Simulation summary

non-crystalline Ga-Zn oxide of metal composition Ga:Zn = 1:1, Ga atom (bonded to 5 O; 3.98 Å from the defect) at an O vacancy holding two H (charge +2; as one H on metal and a hydroxyl; the missing O was bonded to 2 Ga and 1 Zn; nearest metals Ga at 1.7 Å, Ga at 1.9 Å, Zn at 2.3 Å, Zn at 2.7 Å and Ga at 3.4 Å) by LAK on r2SCAN geometries (remark: such values missed their lab check; a learned potential made the glass) => C_Q(⁷¹Ga) -22.4 MHz